r²SCAN run on hexagonal Y2O2S (P-3m1), temperature: 300 finished: LTC in the direction of easiest heat flow at 300 K from the phonon Boltzmann equation at the r2SCAN level = 17.52 W/m-K, 300 K lattice thermal conductivity (LTC) in the lowest-κ direction from r2SCAN Boltzmann transport calculations = 12.55 W/m-K, lattice thermal conductivity anisotropy ratio κ_max/κ_min at 300 K (BTE, r2SCAN) = 1.40, mean κ_lat at 300 K with no phonon–isotope scattering (r2SCAN phonon BTE) = 15.92 W/m-K, average phonon linewidth-to-frequency ratio at 300 K from the Boltzmann transport equation with r2SCAN = 1.1 %, coherence fraction κ_C/(κ_P + κ_C) at 300 K from r2SCAN BTE calculations = 1 %
r²SCAN run on NaCaLaF6 (P3, No. 143), temperature: 300 finished: LTC in the direction of easiest heat flow at 300 K from the phonon Boltzmann equation at the r2SCAN level = 2.77 W/m-K, 300 K lattice thermal conductivity (LTC) in the lowest-κ direction from r2SCAN Boltzmann transport calculations = 2.00 W/m-K, lattice thermal conductivity anisotropy ratio κ_max/κ_min at 300 K (BTE, r2SCAN) = 1.39, mean κ_lat at 300 K with no phonon–isotope scattering (r2SCAN phonon BTE) = 2.26 W/m-K, average phonon linewidth-to-frequency ratio at 300 K from the Boltzmann transport equation with r2SCAN = 3.8 %, coherence fraction κ_C/(κ_P + κ_C) at 300 K from r2SCAN BTE calculations = 18 %
r²SCAN run on La2Be2GeO7 (P-42_1m, No. 113) finished: LTC in the direction of easiest heat flow at 300 K from the phonon Boltzmann equation at the r2SCAN level = 7.18 W/m-K, phonon MFP at 50% of cumulative κ_L at 300 K from the Boltzmann transport equation with r2SCAN = 86.3 nm, mean κ_lat at 300 K with no phonon–isotope scattering (r2SCAN phonon BTE) = 6.89 W/m-K, four-phonon (4ph) share of scattering among the phonons responsible for heat transport at 300 K from the Peierls–Boltzmann equation in r2SCAN = 4 %
r²SCAN run on La4OsBr4 (C2/c, No. 15), temperature: 300 finished: LTC in the direction of easiest heat flow at 300 K from the phonon Boltzmann equation at the r2SCAN level = 0.72 W/m-K, 300 K lattice thermal conductivity (LTC) in the lowest-κ direction from r2SCAN Boltzmann transport calculations = 0.39 W/m-K, lattice thermal conductivity anisotropy ratio κ_max/κ_min at 300 K (BTE, r2SCAN) = 1.86, mean κ_lat at 300 K with no phonon–isotope scattering (r2SCAN phonon BTE) = 0.50 W/m-K, average frequency-normalised phonon broadening at 300 K at the r2SCAN level = 4.2 %, off-diagonal share of κ_lat at 300 K with the r2SCAN meta-GGA = 28 %
r²SCAN run on Cs3AuGe4 (Pmmn, No. 59), temperature: 300 finished: LTC in the direction of easiest heat flow at 300 K from the phonon Boltzmann equation at the r2SCAN level = 0.57 W/m-K, 300 K lattice thermal conductivity (LTC) in the lowest-κ direction from r2SCAN Boltzmann transport calculations = 0.28 W/m-K, lattice thermal conductivity anisotropy ratio κ_max/κ_min at 300 K (BTE, r2SCAN) = 2.02, mean κ_lat at 300 K with no phonon–isotope scattering (r2SCAN phonon BTE) = 0.41 W/m-K, average frequency-normalised phonon broadening at 300 K at the r2SCAN level = 6.1 %, off-diagonal share of κ_lat at 300 K with the r2SCAN meta-GGA = 19 %
r²SCAN run on chlorosodalite (Na4Al3Si3O12Cl) finished: LTC in the direction of easiest heat flow at 300 K from the phonon Boltzmann equation at the r2SCAN level = 4.64 W/m-K, phonon MFP at 50% of cumulative κ_L at 300 K from the Boltzmann transport equation with r2SCAN = 92.4 nm, mean κ_lat at 300 K with no phonon–isotope scattering (r2SCAN phonon BTE) = 4.65 W/m-K, four-phonon (4ph) share of scattering among the phonons responsible for heat transport at 300 K from the Peierls–Boltzmann equation in r2SCAN = 13 %
r²SCAN run on KAcHf2O6 (Pmn2_1, No. 31), temperature: 300 finished: LTC in the direction of easiest heat flow at 300 K from the phonon Boltzmann equation at the r2SCAN level = 2.42 W/m-K, mean κ_lat at 300 K with no phonon–isotope scattering (r2SCAN phonon BTE) = 2.30 W/m-K, four-phonon (4ph) share of scattering among the phonons responsible for heat transport at 300 K from the Peierls–Boltzmann equation in r2SCAN = 11 %, phonon MFP at 50% of cumulative κ_L at 300 K from the Boltzmann transport equation with r2SCAN = 3.9 nm
r²SCAN run on Zn3WN4 (Pmn2_1, No. 31), temperature: 300 finished: LTC in the direction of easiest heat flow at 300 K from the phonon Boltzmann equation at the r2SCAN level = 40.35 W/m-K, mean κ_lat at 300 K with no phonon–isotope scattering (r2SCAN phonon BTE) = 42.15 W/m-K, four-phonon (4ph) share of scattering among the phonons responsible for heat transport at 300 K from the Peierls–Boltzmann equation in r2SCAN = 8 %, phonon MFP at 50% of cumulative κ_L at 300 K from the Boltzmann transport equation with r2SCAN = 200.7 nm
r²SCAN run on LiGaRh4O8 (F-43m, No. 216) finished: LTC in the direction of easiest heat flow at 300 K from the phonon Boltzmann equation at the r2SCAN level = 56.17 W/m-K, phonon MFP at 50% of cumulative κ_L at 300 K from the Boltzmann transport equation with r2SCAN = 220.5 nm, mean κ_lat at 300 K with no phonon–isotope scattering (r2SCAN phonon BTE) = 56.50 W/m-K, four-phonon (4ph) share of scattering among the phonons responsible for heat transport at 300 K from the Peierls–Boltzmann equation in r2SCAN = 3 %
r²SCAN run on Be2PdS3 (P-4m2), temperature: 300 finished: LTC in the direction of easiest heat flow at 300 K from the phonon Boltzmann equation at the r2SCAN level = 52.40 W/m-K, lowest directional κ_L at 300 K (r2SCAN) = 11.20 W/m-K, maximum-to-minimum directional phonon thermal conductivity ratio at 300 K from the r²SCAN functional = 4.7, mean κ_lat at 300 K with no phonon–isotope scattering (r2SCAN phonon BTE) = 42.04 W/m-K, average frequency-normalised phonon broadening at 300 K at the r2SCAN level = 0.4 %, coherence fraction κ_C/(κ_P + κ_C) at 300 K from r2SCAN BTE calculations = 0.0 %
r2SCAN+rVV10 run on barium bromide (P-6, No. 174), temperature: 300 finished: LTC in the direction of easiest heat flow at 300 K from the phonon Boltzmann equation at the r2SCAN level = 0.52 W/m-K, mean κ_lat at 300 K with no phonon–isotope scattering (r2SCAN phonon BTE) = 0.48 W/m-K, four-phonon (4ph) share of scattering among the phonons responsible for heat transport at 300 K from the Peierls–Boltzmann equation in r2SCAN = 12 %, phonon MFP at 50% of cumulative κ_L at 300 K from the Boltzmann transport equation with r2SCAN = 8.9 nm
r²SCAN run on CuAlSi2As4 (I-4, No. 82), temperature: 300 finished: LTC in the direction of easiest heat flow at 300 K from the phonon Boltzmann equation at the r2SCAN level = 32.20 W/m-K, 300 K lattice thermal conductivity (LTC) in the lowest-κ direction from r2SCAN Boltzmann transport calculations = 28.96 W/m-K, lattice thermal conductivity anisotropy ratio κ_max/κ_min at 300 K (BTE, r2SCAN) = 1.11, mean κ_lat at 300 K with no phonon–isotope scattering (r2SCAN phonon BTE) = 31.58 W/m-K, average phonon linewidth-to-frequency ratio at 300 K from the Boltzmann transport equation with r2SCAN = 0.5 %, phonon MFP at 50% of cumulative κ_L at 300 K from the Boltzmann transport equation with r2SCAN = 352.1 nm
r²SCAN run on Cs3Ag3P2 (R-3m, No. 166), temperature: 300 finished: LTC in the direction of easiest heat flow at 300 K from the phonon Boltzmann equation at the r2SCAN level = 0.65 W/m-K, mean κ_lat at 300 K with no phonon–isotope scattering (r2SCAN phonon BTE) = 0.62 W/m-K, average frequency-normalised phonon broadening at 300 K at the r2SCAN level = 4.1 %, off-diagonal share of κ_lat at 300 K with the r2SCAN meta-GGA = 19 %, four-phonon (4ph) share of scattering among the phonons responsible for heat transport at 300 K from the Peierls–Boltzmann equation in r2SCAN = 21 %, phonon MFP at 50% of cumulative κ_L at 300 K from the Boltzmann transport equation with r2SCAN = 6.4 nm
r²SCAN run on monoclinic yttria (C2/m, No. 12), temperature: 300 finished: LTC in the direction of easiest heat flow at 300 K from the phonon Boltzmann equation at the r2SCAN level = 5.22 W/m-K, mean κ_lat at 300 K with no phonon–isotope scattering (r2SCAN phonon BTE) = 4.53 W/m-K, four-phonon (4ph) share of scattering among the phonons responsible for heat transport at 300 K from the Peierls–Boltzmann equation in r2SCAN = 12 %, phonon MFP at 50% of cumulative κ_L at 300 K from the Boltzmann transport equation with r2SCAN = 30.2 nm
r²SCAN run on Na2TiN2 (C2/c, No. 15), temperature: 300 finished: LTC in the direction of easiest heat flow at 300 K from the phonon Boltzmann equation at the r2SCAN level = 13.12 W/m-K, 300 K lattice thermal conductivity (LTC) in the lowest-κ direction from r2SCAN Boltzmann transport calculations = 3.44 W/m-K, lattice thermal conductivity anisotropy ratio κ_max/κ_min at 300 K (BTE, r2SCAN) = 3.81, mean κ_lat at 300 K with no phonon–isotope scattering (r2SCAN phonon BTE) = 6.87 W/m-K, average phonon linewidth-to-frequency ratio at 300 K from the Boltzmann transport equation with r2SCAN = 2.9 %, phonon MFP at 50% of cumulative κ_L at 300 K from the Boltzmann transport equation with r2SCAN = 9.0 nm
r²SCAN run on NaLa2TaO6 (P21/c), temperature: 300 finished: LTC in the direction of easiest heat flow at 300 K from the phonon Boltzmann equation at the r2SCAN level = 2.32 W/m-K, mean κ_lat at 300 K with no phonon–isotope scattering (r2SCAN phonon BTE) = 2.18 W/m-K, four-phonon (4ph) share of scattering among the phonons responsible for heat transport at 300 K from the Peierls–Boltzmann equation in r2SCAN = 9 %, phonon MFP at 50% of cumulative κ_L at 300 K from the Boltzmann transport equation with r2SCAN = 27.8 nm, lattice thermal conductivity along the a axis at 300 K from the Boltzmann transport equation with r2SCAN = 2.32 W/m-K, component of the lattice thermal conductivity tensor along b at 300 K (DFT-r2SCAN, BTE) = 2.23 W/m-K
r²SCAN run on PbZr(BO3)2 (R-3, No. 148), temperature: 300 finished: LTC in the direction of easiest heat flow at 300 K from the phonon Boltzmann equation at the r2SCAN level = 2.59 W/m-K, 300 K lattice thermal conductivity (LTC) in the lowest-κ direction from r2SCAN Boltzmann transport calculations = 1.70 W/m-K, lattice thermal conductivity anisotropy ratio κ_max/κ_min at 300 K (BTE, r2SCAN) = 1.52, mean κ_lat at 300 K with no phonon–isotope scattering (r2SCAN phonon BTE) = 2.35 W/m-K, average frequency-normalised phonon broadening at 300 K at the r2SCAN level = 3.7 %, phonon MFP at 50% of cumulative κ_L at 300 K from the Boltzmann transport equation with r2SCAN = 3.5 nm
r2SCAN+rVV10 run on MgS (F-43m), temperature: 300 finished: LTC in the direction of easiest heat flow at 300 K from the phonon Boltzmann equation at the r2SCAN level = 42.04 W/m-K, mean κ_lat at 300 K with no phonon–isotope scattering (r2SCAN phonon BTE) = 44.42 W/m-K, four-phonon (4ph) share of scattering among the phonons responsible for heat transport at 300 K from the Peierls–Boltzmann equation in r2SCAN = 12 %, phonon MFP at 50% of cumulative κ_L at 300 K from the Boltzmann transport equation with r2SCAN = 62.0 nm
r2SCAN+rVV10 run on Cs2Pd3Se4 (Fmmm, No. 69), temperature: 300 finished: LTC in the direction of easiest heat flow at 300 K from the phonon Boltzmann equation at the r2SCAN level = 2.67 W/m-K, mean κ_lat at 300 K with no phonon–isotope scattering (r2SCAN phonon BTE) = 1.96 W/m-K, four-phonon (4ph) share of scattering among the phonons responsible for heat transport at 300 K from the Peierls–Boltzmann equation in r2SCAN = 13 %, phonon MFP at 50% of cumulative κ_L at 300 K from the Boltzmann transport equation with r2SCAN = 15.2 nm
r²SCAN run on 2H-cuprous aluminate (P6_3/mmc, No. 194), temperature: 300 finished: LTC in the direction of easiest heat flow at 300 K from the phonon Boltzmann equation at the r2SCAN level = 79.72 W/m-K, lattice thermal conductivity anisotropy ratio κ_max/κ_min at 300 K (BTE, r2SCAN) = 1.43, mean κ_lat at 300 K with no phonon–isotope scattering (r2SCAN phonon BTE) = 64.84 W/m-K, average phonon linewidth-to-frequency ratio at 300 K from the Boltzmann transport equation with r2SCAN = 1.2 %, coherence fraction κ_C/(κ_P + κ_C) at 300 K from r2SCAN BTE calculations = 0.0 %, four-phonon (4ph) share of scattering among the phonons responsible for heat transport at 300 K from the Peierls–Boltzmann equation in r2SCAN = 7 %
r²SCAN run on MgHg(CO3)2 (R-3, No. 148) finished: LTC in the direction of easiest heat flow at 300 K from the phonon Boltzmann equation at the r2SCAN level = 4.69 W/m-K, phonon MFP at 50% of cumulative κ_L at 300 K from the Boltzmann transport equation with r2SCAN = 13.8 nm, mean κ_lat at 300 K with no phonon–isotope scattering (r2SCAN phonon BTE) = 4.34 W/m-K, four-phonon (4ph) share of scattering among the phonons responsible for heat transport at 300 K from the Peierls–Boltzmann equation in r2SCAN = 11 %
r²SCAN run on KCaBi (Pnma, No. 62), temperature: 300 finished: LTC in the direction of easiest heat flow at 300 K from the phonon Boltzmann equation at the r2SCAN level = 1.73 W/m-K, 300 K lattice thermal conductivity (LTC) in the lowest-κ direction from r2SCAN Boltzmann transport calculations = 1.03 W/m-K, lattice thermal conductivity anisotropy ratio κ_max/κ_min at 300 K (BTE, r2SCAN) = 1.69, mean κ_lat at 300 K with no phonon–isotope scattering (r2SCAN phonon BTE) = 1.39 W/m-K, average phonon linewidth-to-frequency ratio at 300 K from the Boltzmann transport equation with r2SCAN = 1.9 %, phonon MFP at 50% of cumulative κ_L at 300 K from the Boltzmann transport equation with r2SCAN = 38.1 nm
r²SCAN run on K3IrCl6 (R-3, No. 148), temperature: 300 finished: LTC in the direction of easiest heat flow at 300 K from the phonon Boltzmann equation at the r2SCAN level = 0.53 W/m-K, 300 K lattice thermal conductivity (LTC) in the lowest-κ direction from r2SCAN Boltzmann transport calculations = 0.51 W/m-K, lattice thermal conductivity anisotropy ratio κ_max/κ_min at 300 K (BTE, r2SCAN) = 1.03, mean κ_lat at 300 K with no phonon–isotope scattering (r2SCAN phonon BTE) = 0.52 W/m-K, average frequency-normalised phonon broadening at 300 K at the r2SCAN level = 7.4 %, off-diagonal share of κ_lat at 300 K with the r2SCAN meta-GGA = 36 %
r²SCAN run on Ge2ON2 (Pbcn, No. 60), temperature: 300 finished: LTC in the direction of easiest heat flow at 300 K from the phonon Boltzmann equation at the r2SCAN level = 24.51 W/m-K, lowest directional κ_L at 300 K (r2SCAN) = 15.01 W/m-K, maximum-to-minimum directional phonon thermal conductivity ratio at 300 K from the r²SCAN functional = 1.6, mean κ_lat at 300 K with no phonon–isotope scattering (r2SCAN phonon BTE) = 21.37 W/m-K, average frequency-normalised phonon broadening at 300 K at the r2SCAN level = 1.1 %, coherence fraction κ_C/(κ_P + κ_C) at 300 K from r2SCAN BTE calculations = 2 %